Computed values

CuNiO2 (I4_122, no. 98) by DFT (PBEsol) -> average DOS within approximately ±0.2 eV of the Fermi level 0.670 states/eV per atom